Computed values

amorphous InGaZnO4, In atom (bonded to 6 O; 2.94 Å from the defect) at interstitial H (charge -1; as H on metal; nearest metals Ga at 1.8 Å, In at 2.0 Å, Ga at 2.9 Å, In at 2.9 Å and In at 3.0 Å); r2SCAN meta-GGA (remark: such values missed their lab check, which had only other elements; a learned potential made the glass; usually not the lowest form at this charge; the sign means little, as η is near 1); ¹¹⁵In quadrupolar coupling constant C_Q: 135 MHz; asymmetry parameter η of the electric field gradient tensor: 1
amorphous InGaZnO_x (In/Ga/Zn molar ratio 5/1/6), In atom (bonded to 4 O; 3.70 Å from the defect) at an O vacancy holding one H (charge +1; as H on metal; the missing O was bonded to 1 In, 1 Ga and 1 Zn; nearest metals Ga at 1.8 Å, In at 2.0 Å, Zn at 2.8 Å, In at 3.4 Å and Zn at 3.7 Å); HSE06 on r2SCAN geometries (remark: such values missed their lab check, which had only other elements; a learned potential made the glass; the sign means little, as η is near 1); ¹¹⁵In quadrupolar coupling constant C_Q: -191 MHz
amorphous InGaZnO_x (In/Ga/Zn molar ratio 2/1/3), In atom (bonded to 5 O; 3.41 Å from the defect) at interstitial H (charge -1; as H on metal; nearest metals Ga at 1.7 Å, Zn at 2.0 Å, Zn at 2.4 Å, Zn at 2.8 Å and Zn at 3.2 Å); r2SCAN meta-GGA (remark: such values missed their lab check, which had only other elements; a learned potential made the glass; usually not the lowest form at this charge); ¹¹⁵In quadrupolar coupling constant C_Q: 207 MHz; asymmetry parameter η of the electric field gradient tensor: 0.13
amorphous InGaZnO_x (In/Ga/Zn molar ratio 4/1/1), In atom (bonded to 6 O; 2.56 Å from the defect) at interstitial H (charge +1; as a hydroxyl; nearest metals In at 2.3 Å, In at 2.6 Å, Zn at 2.6 Å, In at 2.6 Å and In at 2.8 Å); r2SCAN meta-GGA (remark: such values missed their lab check, which had only other elements; a learned potential made the glass); ¹¹⁵In quadrupolar coupling constant C_Q: -155 MHz; asymmetry parameter η of the electric field gradient tensor: 0.63
non-crystalline In-Ga oxide of metal composition In:Ga = 1:1, In atom (bonded to 6 O at 2.10 to 2.55 Å), undefected host, quenched structure no. 1; LAK on r2SCAN geometries (remark: such values missed their lab check, which had only other elements; a learned potential made the glass); ¹¹⁵In quadrupolar coupling constant C_Q: 237 MHz
amorphous InGaZnO_x (In/Ga/Zn molar ratio 2/1/1), In atom (with a share of the trapped electrons; neighbours O at 2.09, 2.13, 2.21 and 2.22 Å; nearest metal In at 2.84 Å; 2.54 Å from the defect) at interstitial H (charge -1; as a hydroxyl; nearest metals Ga at 2.4 Å, In at 2.5 Å, In at 2.6 Å, Zn at 2.7 Å and In at 3.0 Å); LAK on r2SCAN geometries (remark: such values missed their lab check, which had only other elements; a learned potential made the glass; it may ionize in a larger cell; metals trap two of the electrons, and in HSE06 such forms are almost never as stable as charge +1); ¹¹⁵In quadrupolar coupling constant C_Q: 212 MHz; asymmetry parameter η of the electric field gradient tensor: 0.72
amorphous In-Ga-Zn oxide (In:Ga:Zn = 5:1:3), In atom (bonded to 5 O; 2.89 Å from the defect) at interstitial H (charge +1; as a hydroxyl; nearest metals Zn at 2.4 Å, In at 2.7 Å, In at 2.9 Å, In at 2.9 Å and In at 2.9 Å); HSE06 on r2SCAN geometries (remark: such values missed their lab check, which had only other elements; a learned potential made the glass; includes a lasting rearrangement of the glass); ¹¹⁵In quadrupolar coupling constant C_Q: -229 MHz
amorphous InGaZnO_x (In/Ga/Zn molar ratio 3/1/2), In atom (bonded to 5 O and 1 H; to 6 O without the defect; 2.32 Å from the defect) at an O vacancy holding two H (charge +2; as one H on metal and a hydroxyl; the missing O was bonded to 4 In; nearest metals In at 2.0 Å, In at 2.2 Å, In at 2.3 Å, In at 2.5 Å and Ga at 3.5 Å); r2SCAN meta-GGA (remark: such values missed their lab check, which had only other elements; a learned potential made the glass; includes a lasting rearrangement of the glass); ¹¹⁵In quadrupolar coupling constant C_Q: -124 MHz; asymmetry parameter η of the electric field gradient tensor: 0.73
amorphous InGaZnO_x (In/Ga/Zn molar ratio 1/1/2), In atom (bonded to 6 O; 2.24 Å from the defect) at an O vacancy (charge +2; the missing O was bonded to 3 In and 1 Zn; nearest metals In at 2.1 Å, In at 2.2 Å, Zn at 2.4 Å, In at 2.8 Å and Zn at 3.5 Å); r2SCAN meta-GGA (remark: such values missed their lab check, which had only other elements; a learned potential made the glass; includes a lasting rearrangement of the glass); ¹¹⁵In quadrupolar coupling constant C_Q: 260 MHz; asymmetry parameter η of the electric field gradient tensor: 0.33
non-crystalline In-Ga oxide of metal composition In:Ga = 3:1, In atom (bonded to 6 O; 3.92 Å from the defect) at interstitial H (charge -1; as H on metal; nearest metals Ga at 1.5 Å, Ga at 3.0 Å, In at 3.0 Å, Ga at 3.1 Å and Ga at 3.2 Å); HSE06 on r2SCAN geometries (remark: such values missed their lab check, which had only other elements; a learned potential made the glass; usually not the lowest form at this charge; the sign means little, as η is near 1); ¹¹⁵In quadrupolar coupling constant C_Q: 162 MHz
non-crystalline In-Zn oxide of metal composition In:Zn = 1:3, In atom (bonded to 5 O; to 6 O without the defect; 2.40 Å from the defect) at an O vacancy (charge 0; the missing O was bonded to 2 In and 2 Zn; nearest metals Zn at 1.5 Å, In at 1.9 Å, In at 2.4 Å, Zn at 2.6 Å and Zn at 3.0 Å); LAK on r2SCAN geometries (remark: such values missed their lab check, which had only other elements; a learned potential made the glass; it may ionize in a larger cell; includes a lasting rearrangement of the glass); ¹¹⁵In quadrupolar coupling constant C_Q: -141 MHz
amorphous InGaZnO_x (In/Ga/Zn molar ratio 3/2/1), In atom (bonded to 5 O; 3.83 Å from the defect) at an O vacancy (charge +2; the missing O was bonded to 3 In and 1 Ga; nearest metals Ga at 2.1 Å, In at 2.3 Å, In at 2.4 Å, In at 2.8 Å and Zn at 2.9 Å); r2SCAN meta-GGA (remark: such values missed their lab check, which had only other elements; a learned potential made the glass; includes a lasting rearrangement of the glass); ¹¹⁵In quadrupolar coupling constant C_Q: -197 MHz; asymmetry parameter η of the electric field gradient tensor: 0.80
amorphous InGaZnO_x (In/Ga/Zn molar ratio 4/2/3), In atom (with a share of the trapped electrons; neighbours O at 2.05, 2.16, 2.20, 2.31 and 2.42 Å; nearest metal Zn at 2.98 Å; 2.14 Å from the defect) at an O vacancy holding one H (charge -1; as H on metal; the missing O was bonded to 1 In, 1 Ga and 2 Zn; nearest metals In at 1.4 Å, In at 2.1 Å, In at 2.1 Å, Zn at 3.0 Å and Ga at 3.4 Å); HSE06 on r2SCAN geometries (remark: such values missed their lab check, which had only other elements; a learned potential made the glass; metals trap two of the electrons, and in HSE06 such forms are almost never as stable as charge +1); ¹¹⁵In quadrupolar coupling constant C_Q: -227 MHz; asymmetry parameter η of the electric field gradient tensor: 0.34
non-crystalline In-Zn oxide of metal composition In:Zn = 5:1, In atom (bonded to 6 O at 2.08 to 2.32 Å), undefected host, quenched structure no. 2; r2SCAN with semicore states (remark: such values missed their lab check, which had only other elements; a learned potential made the glass); ¹¹⁵In quadrupolar coupling constant C_Q: -220 MHz
amorphous InGaZnO_x (In/Ga/Zn molar ratio 1/1/4), In atom (bonded to 6 O at 2.11 to 2.40 Å), undefected host, quenched structure no. 3; r2SCAN meta-GGA (remark: such values missed their lab check, which had only other elements; a learned potential made the glass); ¹¹⁵In quadrupolar coupling constant C_Q: 238 MHz; asymmetry parameter η of the electric field gradient tensor: 0.44
non-crystalline In2O3, In atom (with a share of the trapped electrons; neighbours O at 2.07, 2.12, 2.20, 2.39 and 2.51 Å; nearest metal In at 2.87 Å; 1.84 Å from the defect) at an O vacancy (charge 0; the missing O was bonded to 4 In; nearest metals In at 1.6 Å, In at 1.8 Å, In at 2.2 Å, In at 2.5 Å and In at 3.6 Å); HSE06 on r2SCAN geometries (remark: such values missed their lab check, which had only other elements; a learned potential made the glass); ¹¹⁵In quadrupolar coupling constant C_Q: -254 MHz; asymmetry parameter η of the electric field gradient tensor: 0.46
non-crystalline In-Ga oxide of metal composition In:Ga = 1:2, In atom (bonded to 6 O at 2.02 to 2.36 Å), undefected host, quenched structure no. 1; HSE06 on r2SCAN geometries (remark: such values missed their lab check, which had only other elements; a learned potential made the glass); ¹¹⁵In quadrupolar coupling constant C_Q: -344 MHz
non-crystalline In-Zn oxide of metal composition In:Zn = 1:1, In atom (bonded to 6 O at 2.15 to 2.26 Å), undefected host, quenched structure no. 1; r2SCAN meta-GGA (remark: such values missed their lab check, which had only other elements; a learned potential made the glass); ¹¹⁵In quadrupolar coupling constant C_Q: -159 MHz; asymmetry parameter η of the electric field gradient tensor: 0.78
amorphous InGaZnO_x (In/Ga/Zn molar ratio 10/1/1), In atom (neighbours O at 2.00, 2.06, 2.11 and 2.23 Å; nearest metal In at 3.28 Å; 2.29 Å from the defect) at an O vacancy (charge +2; the missing O was bonded to 4 In; nearest metals In at 2.1 Å, In at 2.3 Å, In at 2.7 Å, In at 2.9 Å and In at 3.2 Å); LAK on r2SCAN geometries (remark: such values missed their lab check, which had only other elements; a learned potential made the glass); ¹¹⁵In quadrupolar coupling constant C_Q: -400 MHz; asymmetry parameter η of the electric field gradient tensor: 0.40
amorphous InGaZnO_x (In/Ga/Zn molar ratio 2/2/1), In atom (with a share of the trapped electrons; neighbours O at 2.06, 2.13 and 2.32 Å; nearest metal In at 2.83 Å; 2.84 Å from the defect) at interstitial H (charge -1; as a hydroxyl; nearest metals Ga at 2.4 Å, Zn at 2.4 Å, Ga at 2.6 Å, In at 2.8 Å and Zn at 2.9 Å); LAK on r2SCAN geometries (remark: such values missed their lab check, which had only other elements; a learned potential made the glass; it may ionize in a larger cell; metals trap two of the electrons, and in HSE06 such forms are almost never as stable as charge +1); ¹¹⁵In quadrupolar coupling constant C_Q: -362 MHz; asymmetry parameter η of the electric field gradient tensor: 0.79